First-principles data

When a neutral Te vacancy (site 4 of 4) in Zr3TiTe8 (space group C2/m) (24-atom cell) is calculated with r²SCAN+D3(BJ), the average nearest-neighbor outward relaxation at the defect site is 0.036 Å and the largest displacement of a host atom is 0.042 Å.